First-principles data

[a collision-limit estimate on PBE0-D3(BJ) with Lindemann falloff] gas-phase reaction Al(CH3CH(CH3)O)(CH3)2 → Al(CH3CHO)(CH3)2 + CH3 (remark: not checked against measurements): log10 of an upper bound on the rate constant in s⁻¹ (300 °C, in 100 Pa of N2) = -11.4
[RPBE ΔSCF on r2SCAN+rVV10 geometries] distorted cubic TaN(100) without adsorbates, surface Ta atom (bonded to 5 N, and to Cl of the adsorbate; 0.6 Å below the adsorbate-free surface's top heavy atom; one of 2 alike) beside reacted SiH2Cl2 (split into ClH2Si (on Ta) and Cl (on Ta)), adsorption density 0.65 nm⁻² (remark: its lab check passed, but had no case like this; the thin slab distorts; the surface is metastable, as it has a lower form; the slab is probably too thin, so it may be 0.4 eV off; other products may be lower): core-level Ta 4f7/2 binding-energy shift (relative to the substrate's own line) = -0.10 eV
[ωB97X-D3(BJ)] transition state for conversion of MoCl5 and N2H4 into Mo(NH2NH)Cl4 and HCl by homogeneous vapor-phase protonolysis, doublet pathway: H-Cl distance (forming bond) = 1.53 Å, H-Cl Mayer bond order (forming bond) = 0.55
[scalar-relativistic r2SCAN] neutral Br atom interacting with a neutral Au atom in vacuum, energetically most favorable electronic state identified: highest occupied orbital energy (0.8 Å apart) = -3.51 eV, highest occupied orbital energy (0.9 Å apart) = -5.31 eV, highest occupied orbital energy (1 Å apart) = -6.87 eV, highest occupied orbital energy (1.1 Å apart) = -6.55 eV, highest occupied orbital energy (1.2 Å apart) = -6.32 eV, highest occupied orbital energy (1.3 Å apart) = -6.17 eV
[PBE0-D3(BJ)//ωB97X-D3(BJ)] the gas-phase oxidative addition Ir(CH2CHCH2)(CO)3 + Si2H6 → Ir(CH2CHCH2)(SiH3)2(CO)3 (remark: the same calculation in ωB97M-V missed its lab check on transition metals' reaction enthalpies): reaction enthalpy at 298 K = -73.6 kJ/mol
[LC-ωPBE-D3(BJ)/SMD//B3LYP-D4] Si–O bond cleavage in Si(OH)3-OB(OH)2 (a borosilicate glass cluster model) by HF in aqueous solution, 3 additional explicit waters, etchant concentration 1 mol/L, associative mechanism, alternative to the lowest-energy path located (remark: this method missed its lab check): Gibbs energy barrier at 25 °C (largest rise from the reactants or any minimum reached first) = 68.7 kJ/mol
[B2GP-PLYP-D3(BJ)//ωB97X-D3(BJ)] gaseous TiCpCl, name: chloro(cyclopentadienyl)titanium (remark: not checked against measurements; a ground state's spin is unsure): adiabatic electron affinity = 0.53 eV, anion vertical detachment energy = 0.56 eV
[DFT-PBEsol] polar orthorhombic (Pca21) Hf0.5Zr0.5O2 with Sc on 6.25% of the cation sites and Ta on 6.25% of the cation sites, stress-free, one SQS (Hf14Zr14Sc2Ta2O64), homogeneous switching, polar layers become spacers and spacers become polar (remark: not checked against measurements; another path to the same state is lower): switching barrier = 87.5 meV per formula unit
[r2SCAN-D4//ωB97X-D3(BJ)] gaseous SiFCl2I, name: dichlorofluoroiodosilane (remark: this method's mean absolute error is over its lab check's limit): vertical ionization energy = 10.07 eV
[hybrid DFT (HSE06)] wurtzite aluminium nitride in P63mc, No. 186, carbon on the nitrogen site, charge +1, spin 1, about C1 symmetry, nucleus: Al with 3 N at 1.84 to 1.87 Å and 1 C at 2.04 Å, 2.04 Å from the atom with the most spin (remark: the isotropic part lacks core polarization): principal ²⁷Al hyperfine value (smallest in size) = 3.80 MHz, principal ²⁷Al hyperfine value (middle in size) = -15.5 MHz, principal ²⁷Al hyperfine value (largest in size) = -16.0 MHz
[HISS] interstitial H near the interface of fully strained Si0.75Ge0.25 on Si(001), 4.1 Å into Si from interface 1, 2 Si bonds at q = +1, 1 Si bonds at q = -1 (remark: one site in one model; shallow levels aren't counted; its depth differs with its charge): stable charge with the Fermi level at the VBM of Si0.75Ge0.25 = 1 e, stable charge with the Fermi level at the CBM of Si0.75Ge0.25 = -1 e
[hybrid DFT (HSE06)] beta-trisilicon tetranitride, yttrium on the silicon site, minimum-energy configuration at every charge state (remark: the supercell may bias an open shell's anisotropy; a charge isn't stable at this strain; not checked against measurements): change in formation energy at -2% biaxial strain in the (001) plane (charge 0) = 789 meV
[LAK + Boltzmann transport with a constant relaxation time] Li3Pb in Fm-3m, No. 225, after r2SCAN structural relaxation (remark: the same calculation in r2SCAN missed its lab check on Hall coefficients for a constant mean free path): ordinary weak-field Hall coefficient at 295 K (negative if electron-like) = 2.30 ×10⁻¹⁰ m³/C
[r2SCAN on HSE06 geometries] baddeleyite (zirconium(IV) oxide), germanium on the zirconium site, charge +1, spin 1/2, about C1 symmetry, nucleus: O with 3 Zr at 2.06 to 2.15 Å, 2.62 Å from the atom with the most spin (remark: in a test radical the isotropic part was over 25% off the all-electron value): isotropic ¹⁷O hyperfine coupling a = -14.8 MHz, axial ¹⁷O hyperfine coupling b (A∥ = a + 2b) = -15.0 MHz
[HSE06 on r2SCAN geometries] non-crystalline InGaZnO4, O atom (bonded to 2 In and 1 Ga; 3.86 Å from the defect) at interstitial H (charge +1; as a hydroxyl; nearest metals In at 2.3 Å, Ga at 2.4 Å, In at 2.5 Å, Ga at 2.6 Å and Ga at 2.9 Å) (remark: such values missed their lab check; a learned potential made the glass): quadrupole coupling C_Q of ¹⁷O = 5.27 MHz
[LAK on r2SCAN geometries] amorphous In-Ga-Zn-O (In:Ga:Zn = 4:2:3), O atom (bonded to 2 In, 1 Ga and 1 Zn at 1.92 to 2.20 Å), pristine, quenched model 1 (remark: such values missed their lab check; a learned potential made the glass): quadrupole coupling C_Q of ¹⁷O = 1.97 MHz
[PBEsol + transition-state theory with r2SCAN vibrations] scandium monosilicide in Cmcm, No. 63, 0.2 atomic percent excess silicon (remark: the same calculation in r2SCAN missed its lab check on diffusion in compounds; a lower path may exist): Arrhenius activation energy at 300 °C of the net-transport (not tracer) diffusivity of Si (along b) = 2.74 eV, log10 of the net-transport (not tracer) diffusivity of Si in cm²/s at 100 °C (along b) = -42.1, log10 of the net-transport (not tracer) diffusivity of Si in cm²/s at 300 °C (along b) = -29.2, log10 of the net-transport (not tracer) diffusivity of Si in cm²/s at 400 °C (along b) = -25.6
[r2SCAN+rVV10] substitutional defect P_Se in an unsupported 1T-SnSe2 sheet one monolayer thick (remark: the same atoms are lower as another defect; such values missed their lab check): transition level above valence band (+2/+1) = -0.42 eV, transition level below conduction band (+2/+1) = 1.53 eV, transition level relative to the vacuum level (+2/+1) = -6.76 eV, transition level above valence band (+1/-1) = 0.60 eV, transition level below conduction band (+1/-1) = 0.51 eV, transition level relative to the vacuum level (+1/-1) = -5.74 eV
[r2SCAN ΔSCF on r2SCAN+rVV10 geometries] fluorinated wurtzite ZnO(10-10), with 11.9 F per nm², surface F atom (bonded to 2 Zn, and to Mo of the adsorbate; 0.1 Å below the adsorbate-free surface's top heavy atom) beside reacted MoO2Cl2 (split into ClMoO2 (on F, O and Zn) and Cl (on Zn)), adsorption density 0.75 nm⁻² (remark: its lab check passed, but had no case like this; the surface is metastable, as it has a lower form; other products may be lower): core-level F 1s binding energy (from the vacuum level of the adsorbate-free surface, calibrated to one measured line) = 691.54 eV
[DFT (r2SCAN)] amorphous In-Ga-Zn-O (In:Ga:Zn = 1:1:2), O atom (bonded to 2 In, 1 Ga and 1 Zn; 2.81 Å from the defect) at an O vacancy holding one H (charge -1; as H on metal; the missing O was bonded to 1 Ga and 2 Zn; nearest metals Zn at 1.6 Å, Zn at 1.9 Å, Ga at 2.0 Å, Zn at 2.9 Å and Ga at 3.3 Å) (remark: such values missed their lab check; a learned potential made the glass; it may ionize in a larger cell; metals trap two of the electrons, and in HSE06 such forms are almost never as stable as charge +1): quadrupole coupling C_Q of ¹⁷O = 3.92 MHz, field-gradient asymmetry η = 0.37
[RPBE] dihafnium silicide in I4/mcm, No. 140 (remark: not checked against measurements): electron-phonon coupling constant λ = 0.279, transport electron-phonon coupling constant λ_tr (along a) = 0.261, transport electron-phonon coupling constant λ_tr (along c) = 0.321, logarithmic average phonon energy ω_log = 15.2 meV
[DFT (r2SCAN)] Al substituting for Zr in an orthorhombic Hf0.5Zr0.5O2 capacitor with TiN(111) electrodes and 5.6 additional O atoms per nm², depth 3.1 Å in the orthorhombic Hf0.5Zr0.5O2 film, measured from the electrode's outer plane at interface 2, site with 6 O nearest neighbors, 6.3×10¹³ cm⁻² (remark: one site in one model): number of Bader electrons that the electrode gains from the defect = -0.38, length of the Al atom's shortest bond, to O = 1.78 Å, Bader charge of the Al atom = 2.57 e
[hybrid DFT (HSE06)] hafnium zirconate in Pc, No. 7, magnesium on the hafnium site, polar orthorhombic phase, Hf and Zr in alternate (001) planes, charge -1, spin 1/2, about C1 symmetry, nucleus: O with 1 Hf at 2.06 Å and 2 Zr at 2.06 to 2.16 Å, 2.83 Å from the atom with the most spin: isotropic ¹⁷O hyperfine coupling a = -3.90 MHz, axial ¹⁷O hyperfine coupling b (A∥ = a + 2b) = -3.14 MHz, quadrupole coupling eQVzz/h of ¹⁷O = -1.09 MHz, field-gradient asymmetry η = 0.71, net spin on the atom (in its Voronoi cell) = 0.016 electrons, net s spin on the atom (in its PAW sphere) = 0.001 electrons
[r2SCAN+rVV10] clean (110) surface of tungsten, (cyclopentadienyl)trimethoxohafnium adsorbed on a full inhibitor layer of bis(dimethylamino)dimethylsilane (bound by SiMe2(NMe2)2 → SiC4H12N* + C2H6N*; 1.3 per nm²), less one molecule per cell,, in-plane cell area 1.48 nm²: shortest distance from the molecule's C to the surface's W = 2.24 Å, shortest distance from the molecule's O to the surface's W = 2.10 Å, shortest distance from the molecule's Hf to the surface's W = 2.93 Å, height of the precursor's Hf above the undisturbed layer's top heavy atom = -1.2 Å, net Bader charge of the adsorbed molecule = -1.13 e
[RPBE] adsorbed titanium cluster of 5 atoms on clean TiN(100), no chemical reaction with the support (remark: the same calculation in r2SCAN+rVV10 missed its lab check): energy of the heaped or upright form less the flat-lying form = 0.13 eV
[PBEsol on r2SCAN geometries] Ru atom occupying an W site in amorphous W64B20N16, avg. over sites (remark: not checked against measurements; a learned potential made the glass): substitution energy (against bulk Ru and bulk W) = -0.15 eV
[scalar-relativistic r2SCAN] neutral Mg atom interacting with a neutral Cl atom in vacuum, energetically most favorable electronic state identified: highest occupied orbital energy (0.125 Å apart) = -4.13 eV, highest occupied orbital energy (0.15 Å apart) = -4.50 eV, highest occupied orbital energy (0.2 Å apart) = -5.03 eV, highest occupied orbital energy (0.25 Å apart) = -5.30 eV, highest occupied orbital energy (0.3 Å apart) = -4.21 eV, highest occupied orbital energy (0.35 Å apart) = -5.34 eV
[hybrid DFT (HSE06)] wz-GaN with a cation-site Er concentration of 33.3%, zero pressure, one Ga32Er16N48 SQS (remark: not checked against measurements): longitudinal sound speed along c at open circuit = 5.80 km/s
[r2SCAN+rVV10] (Mg, Zr)-codoped w-GaN with Mg on 16.7% and Zr on 16.7% of cation sites, (0001) film, +2% epitaxial strain, one Ga32Mg8Zr8N48 SQS supercell (remark: this method missed its lab check): optical permittivity perpendicular to c = 5.85, optical permittivity along c = 5.96
[r2SCAN+rVV10 on rev-vdW-DF2 geometries] hydroxylated α-Al2O3(0001) (15.3 bridging OH/nm²), ordered monolayer of the silanetriol C12H28O3Si (O-H* + R-Si(OH)3 → O-Si(OH)2R* + H2O, R = dodecyl), 3.41 molecules/nm², 2 per cell (remark: this kind of calculation missed its lab check; such changes were mostly too negative; the silanes aren't cross-linked): change in work function on coating (the step in the vacuum level, with no band bending) = 1.38 eV
[hybrid DFT (HSE06)] α-quartz germanium(IV) oxide, nitrogen on the oxygen site, charge +1, spin 1, about C1 symmetry, nucleus: O with 2 Ge at 1.72 to 1.77 Å, 2.79 Å from the atom with the most spin (remark: a lower, rearranged state exists): isotropic ¹⁷O hyperfine coupling a = -3.22 MHz, axial ¹⁷O hyperfine coupling b (A∥ = a + 2b) = -4.11 MHz, quadrupole coupling eQVzz/h of ¹⁷O = -7.51 MHz, field-gradient asymmetry η = 0.46, net spin on the atom (in its Voronoi cell) = 0.043 electrons, net s spin on the atom (in its PAW sphere) = 0.001 electrons
[scalar-relativistic MP2] an isolated pair of neutral Ne and Au atoms, lowest electronic state found, relative to the separate atoms (remark: not checked against measurements): interaction energy (2.2 Å apart) = 0.691 eV, interaction energy (2.4 Å apart) = 0.342 eV, interaction energy (2.6 Å apart) = 0.162 eV, interaction energy (2.8 Å apart) = 0.071 eV